r2SCAN+rVV10 gives neutral In_i in Y4Ni2InSn4 in P-1 (33-atom supercell, elemental reference states) a ΔEf of 1.64 eV.
r²SCAN gives neutral Pd_Te (3-fold site) in Pd2Te3 in R-3m (35-atom supercell, Pd-rich conditions) a ΔEf of 0.07 eV.
MACE-MPA-0 (machine-learned potential) predicts that a neutral Sn-on-Si antisite (site 1 of 2) in Sn3Si2 in Imma (30-atom cell, Sn-rich) has a ΔEf of 0.21 eV.
r²SCAN gives neutral V_Cu (site 3 of 3) in CaCu12 in C2/m (26-atom supercell, Ca-rich conditions) a ΔEf of 1.00 eV.
TM predicts that neutral Se_Te (site 1 of 3) in Hg6SSe2Te3 in P1 (36-atom supercell, elemental reference states) (remark: doubtful: it includes the strain energy of another functional's geometry) has a ΔEf of -0.17 eV.
PBEsol predicts that neutral Ga_Sb (site 1 of 4) in GaAl7As4Sb4 in R3m (48-atom supercell, elemental reference states) (remark: doubtful) has a ΔEf of 1.61 eV.
SOGGA predicts that neutral V_Nb in La3NbO7 in Cmcm (44-atom supercell, elemental reference states) (remark: doubtful: it includes the strain energy of another functional's geometry) has a ΔEf of 17.10 eV.
HSE06+D3(BJ) predicts that a neutral Sn vacancy (site 1 of 2) in TaTi2Sn2Se10 in P3m1 (45-atom cell, from the pure elements) (remark: doubtful: it includes the strain energy of another functional's geometry) has a ΔEf of 5.46 eV.
PET-OMAD-S (machine-learned potential) gives a neutral Sn-on-Pb antisite (site 1 of 2) in Pb2CdSnS4 in Pmm2 (32-atom cell, from the pure elements) a ΔEf of 0.11 eV.
PET-OMat-S (machine-learned potential) gives neutral V_Mo (next to 10 Si) in W2Mo2GeSi7 in P4mm (48-atom supercell, elemental reference states) a ΔEf of 4.03 eV.
PET-OMat-S (machine-learned potential) predicts that neutral Ni_Cu (next to 12 Cu, 1 La and 1 Ni) in LaNiCu11 in P-1 (26-atom supercell, elemental reference states) has a ΔEf of -0.04 eV.
PBEsol gives neutral V_Cu (site 4 of 4) in Pt2NiCu5 in Pmmm (32-atom supercell, elemental reference states) a ΔEf of 1.48 eV.
PBEsol predicts that a neutral O vacancy (site 1 of 3) in SrGd2Al2O7 in I4/mmm (48-atom cell, from the pure elements) has a ΔEf of 6.72 eV.
PBEsol predicts that neutral V_S in La3N2S in P-3m1 (24-atom supercell, elemental reference states) has a ΔEf of 4.54 eV.
r2SCAN+SOC predicts that a neutral In-on-Te antisite in Pd7InBi2Te2 in I4/mmm (24-atom cell, from the pure elements) (remark: doubtful: it includes the strain energy of another functional's geometry) has a ΔEf of -0.09 eV.
optB88-vdW gives neutral Cu_Y in Y2Ni3Cu in P63/mmc (36-atom supercell, elemental reference states) (remark: doubtful: it includes the strain energy of another functional's geometry) a ΔEf of 0.24 eV.
MACE-MPA-0 (machine-learned potential) gives a neutral Rh-on-Zn antisite in La6RhZn2 in P-62m (27-atom cell, from the pure elements) a ΔEf of -0.86 eV.
r2SCAN+rVV10 gives neutral Mn_Pd (site 2 of 4) in MnPd9Ga2 in P4/mmm (48-atom supercell, elemental reference states) (remark: not the ground state; doubtful: it includes the strain energy of another functional's geometry) a ΔEf of -0.89 eV.
r²SCAN gives a neutral O interstitial in Ba3Ti2SnO9 in Cmm2 (30-atom cell, from the pure elements) a ΔEf of 1.72 eV.
HSE06 predicts that a neutral Se-on-Te antisite (site 5 of 5) in a sheet of In2Ga4Te5Se (36-atom cell, from the pure elements) has a ΔEf of -0.36 eV.
HSE06 predicts that neutral V_Cs in Cs2SnHgBr6 in R-3 (30-atom supercell, elemental reference states) (remark: doubtful: it includes the strain energy of another functional's geometry) has a ΔEf of 3.91 eV.
PBEsol predicts that neutral V_Gd in GdBiO3 in Cm (30-atom supercell, elemental reference states) has a ΔEf of 10.92 eV.
HSE06 predicts that neutral V_Pt in MgPtNiAl in F-43m (32-atom supercell, elemental reference states) (remark: doubtful: it includes the strain energy of another functional's geometry) has a ΔEf of 1.91 eV.
PBEsol predicts that a neutral Ti-on-Zr antisite in HfZr2Ti2N5 in Immm (50-atom cell, from the pure elements) has a ΔEf of 0.10 eV.